Computed values

HSE06 hybrid DFT predicts that Nᵢ⁰ in Al₂Cu₃Y (P6/mmm, no. 191) (36-atom supercell, elemental reference states) (remark: doubtful: it includes the strain energy of another functional's geometry) has an E_f of -0.6 eV.
DFT (PBEsol) gives a neutral Sn vacancy in Cs2BaSn2Te4 (C2/m) (27-atom cell, from the pure elements) an E_f of 2.0 eV.
r2SCAN meta-GGA predicts that Zr_Zn⁰ in Zn₆AgZr₂ (P6/mmm, no. 191) (27-atom supercell, elemental reference states) has an E_f of 1.0 eV.
PET-OMAD-S (machine-learned potential) gives a neutral Tl-on-Ag antisite in AgTl3Te2 (P21/c) (24-atom cell, from the pure elements) an E_f of 0.2 eV.
r2SCAN+D3(BJ) gives Nᵢ⁰ in Hf₂Te₃ (R3̄, no. 148) (tellurium-rich, 30 atoms/cell) (remark: doubtful: it includes the strain energy of another functional's geometry) an E_f of -0.8 eV.
r2SCAN meta-GGA predicts that Va_Ga⁰ (site 5 of 8) in Ga₈PAs₄Sb₃ (Cm, no. 8) (32-atom supercell, elemental reference states) (remark: doubtful) has an E_f of 2.7 eV.
r2SCAN meta-GGA gives Va_Sn⁰ in SnSr₂Sb₂ (P4/mbm, no. 127) (30-atom supercell, elemental reference states) (remark: doubtful) an E_f of -0.3 eV.
vdW-DF2 predicts that Va_B⁰ in Ni₃Pt₂B₂ (C2/m, no. 12) (35-atom supercell, elemental reference states) (remark: doubtful: it includes the strain energy of another functional's geometry) has an E_f of -0.1 eV.
r2SCAN meta-GGA gives Va_Pd⁰ (14-fold site) in Cu₄Pd₈La (C2/m, no. 12) (26-atom supercell, elemental reference states) an E_f of 1.4 eV.
DFT (PBEsol) predicts that Va_Ge⁰ (site 2 of 2) in Ge₃Si₅ (P4̄m2, no. 115) (germanium-rich, 32 atoms/cell) has an E_f of 3.3 eV.
DFT (PBEsol) predicts that a neutral Nb-on-Ti antisite (site 1 of 2) in Ti3Ta2NbRu6 (I4/mmm) (24-atom cell, from the pure elements) has an E_f of 1.3 eV.
r2SCAN+SOC predicts that Teᵢ⁰ in Sc₅Te₂ (Cmcm, no. 63) (scandium-rich, 28 atoms/cell) (remark: doubtful: it includes the strain energy of another functional's geometry) has an E_f of 5.2 eV.
rVV10 predicts that Hfᵢ⁰ in VZrHfS₆ (R3, no. 146) (36-atom supercell, elemental reference states) has an E_f of -3.9 eV.
DFT (PBEsol) predicts that Sᵢ⁰ in VCsS₂O₈ (P3̄, no. 147) (36-atom supercell, elemental reference states) has an E_f of 2.4 eV.
mBEEF predicts that a neutral Se-on-S antisite (site 3 of 3) in Mg2Pb2S3Se (Pm) (32-atom cell, from the pure elements) (remark: doubtful: it includes the strain energy of another functional's geometry) has an E_f of 0.3 eV.
DFT (PBEsol) gives Naᵢ⁰ in CuNaClI (P3m1, no. 156) (36-atom supercell, elemental reference states) an E_f of 0.3 eV.
DFT (PBEsol) predicts that Ga_P⁰ (site 4 of 7) in Al₂Ga₅P₇ (Cm, no. 8) (42-atom supercell, elemental reference states) has an E_f of 2.9 eV.
HSE06 hybrid DFT predicts that Alᵢ⁰ in AlGa₂N₃ (P31m, no. 157) (36-atom supercell, elemental reference states) (remark: doubtful: it includes the strain energy of another functional's geometry) has an E_f of 8.9 eV.
MACE-MPA-0 (machine-learned potential) predicts that a neutral Sc vacancy in BaScP (P4/nmm) (24-atom cell, from the pure elements) has an E_f of 1.1 eV.
HSE06 hybrid DFT gives Hf_Ti⁰ in Mo₂TiHfN₂ (Pm, no. 6) (24-atom supercell, elemental reference states) (remark: doubtful: it includes the strain energy of another functional's geometry) an E_f of 0.4 eV.
DFT (PBEsol) gives a neutral Na vacancy in NaAcTe2 (R-3m) (28-atom cell, from the pure elements) (remark: doubtful) an E_f of 2.8 eV.
PET-OMat-S (machine-learned potential) gives Va_Ge⁰ (site 3 of 10) in Ge₅Si₂ (R3m, no. 160) (silicon-rich, 42 atoms/cell) (remark: doubtful: a label or description may not fit the structure that was computed) an E_f of 2.3 eV.
DFT (PBEsol) predicts that Va_Sn⁰ in Sn₂InPt₉ (P4/mmm, no. 123) (24-atom supercell, elemental reference states) has an E_f of 3.1 eV.
DFT (PBEsol) gives Nb_Zr⁰ in Nb₂ZrHfN₄ (P3m1, no. 156) (32-atom supercell, elemental reference states) an E_f of 1.1 eV.
DFT (PBEsol) gives a neutral Sn vacancy in SrSn2Te3 (P-3m1) (24-atom cell, from the pure elements) an E_f of 1.6 eV.
MS2 predicts that Va_F⁰ in LiF₂H (R3̄m, no. 166) (32-atom supercell, elemental reference states) (remark: doubtful: it includes the strain energy of another functional's geometry) has an E_f of 5.9 eV.
DFT (PBEsol) gives a neutral Ir interstitial in Sc3Ir2Ga3 (P31m) (24-atom cell, from the pure elements) an E_f of -1.7 eV.
WC predicts that a neutral vanadium-on-I antisite defect (next to 1 Cd and 2 V) in a sheet of CdVI₄ (36-atom supercell, elemental reference states) (remark: doubtful: it includes the strain energy of another functional's geometry) has an E_f of 5.4 eV.
HSE06 hybrid DFT predicts that Cᵢ⁰ in Ga₂Nb₅Sb (I4/mcm, no. 140) (32-atom supercell, elemental reference states) (remark: doubtful: it includes the strain energy of another functional's geometry) has an E_f of 0.4 eV.
r2SCAN meta-GGA predicts that Va_Se⁰ (site 2 of 2) in Pd₃Se₄ (R3̄m, no. 166) (palladium-rich, 28 atoms/cell) (remark: doubtful: it includes the strain energy of another functional's geometry) has an E_f of 0.5 eV.
GAM predicts that Va_Co⁰ (next to 1 Al and 7 Ga) in AlGa₅Co₆ (Cmmm, no. 65) (36-atom supercell, elemental reference states) (remark: doubtful: it includes the strain energy of another functional's geometry) has an E_f of 1.4 eV.
HSE06 hybrid DFT predicts that Va_O⁰ (next to 3 Si) in ZrSi₃O₈ (Cmmm, no. 65) (24-atom supercell, elemental reference states) (remark: doubtful: it includes the strain energy of another functional's geometry) has an E_f of 6.3 eV.